Task: estimate the DFT (PBEsol) result for Be5Se2Te3 (I-4m2).
Answer: elastic constant C13 45.24 GPa, elastic constant C33 107.6 GPa, elastic constant C44 54.80 GPa, Poisson's ratio (Hill average) 0.227, longitudinal speed of sound in a polycrystal 5.090 km/s and transverse speed of sound in a polycrystal 3.025 km/s

Q: What does DFT (PBEsol) give for ScZrLiZn (P4mm)?
A: The elastic constant C13 is 48.97 GPa, the elastic constant C33 is 53.59 GPa, the elastic constant C44 is 35.05 GPa, the Drude plasma energy (mean over directions) is 2.218 eV, the Drude plasma energy (in the basal plane) is 2.054 eV and the Drude plasma energy (along c) is 2.513 eV.

Task: estimate the DFT (PBEsol) result for Al3B2P5 (R3m).
Answer: elastic constant C13 54.38 GPa, elastic constant C33 255.3 GPa, elastic constant C44 49.62 GPa, Poisson's ratio (Hill average) 0.253, Vickers hardness (empirical estimate) 9.078 GPa and longitudinal speed of sound in a polycrystal 8.453 km/s

Task: estimate the DFT (PBEsol) result for KLaPo<sub>2</sub> (P6<sub>3</sub>/mmc, No. 194).
Answer: elastic constant C13 15.66 GPa, elastic constant C33 35.94 GPa, elastic constant C44 14.34 GPa, Poisson's ratio (Hill average) 0.269, longitudinal speed of sound in a polycrystal 2.593 km/s and transverse speed of sound in a polycrystal 1.458 km/s

Q: What does DFT (PBEsol) give for intermetallic Sr<sub>2</sub>MgZn (R3m, No. 160)?
A: The elastic constant C13 is 12.84 GPa, the elastic constant C33 is 17.23 GPa, the elastic constant C44 is 7.76 GPa, the Drude plasma energy (mean over directions) is 3.656 eV, the Drude plasma energy (in the basal plane) is 3.821 eV and the Drude plasma energy (along c) is 3.303 eV.

Task: estimate the DFT (PBEsol) result for the magnesium nickel phosphide MgNiP (P-6m2, No. 187).
Answer: elastic constant C13 53.02 GPa, elastic constant C33 107.7 GPa, elastic constant C44 30.29 GPa, Drude plasma energy (mean over directions) 6.184 eV, Drude plasma energy (in the basal plane) 6.717 eV and Drude plasma energy (along c) 4.947 eV

Task: estimate the rVV10 result for Ag<sub>2</sub>Bi<sub>2</sub>O<sub>2</sub>SSe (P4mm, No. 99).
Answer: elastic constant C13 52.07 GPa, elastic constant C33 94.28 GPa, elastic constant C44 16.05 GPa, Poisson's ratio (Hill average) 0.348, longitudinal speed of sound in a polycrystal 3.639 km/s and transverse speed of sound in a polycrystal 1.755 km/s

Q: What does rev-vdW-DF2 give for zinc silicon nitride (ZnSiN<sub>2</sub>) (R3m, No. 160)?
A: The elastic constant C13 is 87.28 GPa, the elastic constant C33 is 353.6 GPa, the elastic constant C44 is 75.57 GPa, the Poisson's ratio (Hill average) is 0.277, the longitudinal speed of sound in a polycrystal is 7.910 km/s and the transverse speed of sound in a polycrystal is 4.392 km/s.

Q: What does rVV10 give for PbBi2S4 (R-3m)?
A: The elastic constant C13 is 26.27 GPa, the elastic constant C33 is 48.34 GPa, the elastic constant C44 is 25.14 GPa and the Poisson's ratio (Hill average) is 0.258.

Q: What does DFT (PBEsol) give for intermetallic Zr<sub>4</sub>CoAg (P4/mmm, No. 123)?
A: The elastic constant C13 is 98.13 GPa, the elastic constant C33 is 156.1 GPa, the elastic constant C44 is 56.87 GPa, the largest spin moment on one atom is 0.606 μB, the Poisson's ratio (Hill average) is 0.331 and the longitudinal speed of sound in a polycrystal is 4.870 km/s.

Task: estimate the r2SCAN meta-GGA result for intermetallic Fe<sub>2</sub>Ni<sub>3</sub>Cu (P4/mmm, No. 123).
Answer: elastic constant C13 163.5 GPa, elastic constant C33 268.0 GPa, elastic constant C44 118.1 GPa, largest spin moment on one atom 2.976 μB, Poisson's ratio (Hill average) 0.323 and longitudinal speed of sound in a polycrystal 5.809 km/s

Task: estimate the HSEsol result for intermetallic Ba<sub>2</sub>AuCu (R3m, No. 160).
Answer: elastic constant C13 8.27 GPa, elastic constant C33 22.98 GPa, elastic constant C44 4.56 GPa, Poisson's ratio (Hill average) 0.311, longitudinal speed of sound in a polycrystal 2.268 km/s and transverse speed of sound in a polycrystal 1.188 km/s

Task: estimate the DFT (PBEsol) result for intermetallic Ir<sub>2</sub>Au (I4/mmm, No. 139).
Answer: elastic constant C13 212.0 GPa, elastic constant C33 335.9 GPa, elastic constant C44 104.9 GPa, Drude plasma energy (mean over directions) 5.912 eV, Drude plasma energy (in the basal plane) 5.942 eV and Drude plasma energy (along c) 5.852 eV

Task: estimate the DFT (PBEsol) result for intermetallic Zr<sub>2</sub>PdZn (P4/mmm, No. 123).
Answer: elastic constant C13 119.0 GPa, elastic constant C33 164.7 GPa, elastic constant C44 48.34 GPa, Drude plasma energy (mean over directions) 4.419 eV, Drude plasma energy (along c) 4.708 eV and resistivity times mean free path, ρλ (mean over directions) 10.88 10⁻¹⁶ Ω m²

Q: What does DFT (PBEsol) give for Na<sub>3</sub>Sr<sub>3</sub>AsSb<sub>2</sub> (P-62m, No. 189)?
A: The elastic constant C13 is 18.78 GPa, the elastic constant C33 is 69.12 GPa, the elastic constant C44 is 27.24 GPa, the Poisson's ratio (Hill average) is 0.205, the longitudinal speed of sound in a polycrystal is 4.014 km/s and the transverse speed of sound in a polycrystal is 2.444 km/s.

Task: estimate the HSE06 hybrid DFT result for intermetallic TaNbWRu (P4mm, No. 99).
Answer: elastic constant C13 154.1 GPa, elastic constant C33 475.7 GPa, elastic constant C44 88.83 GPa, Poisson's ratio (Hill average) 0.310, longitudinal speed of sound in a polycrystal 5.406 km/s and transverse speed of sound in a polycrystal 2.835 km/s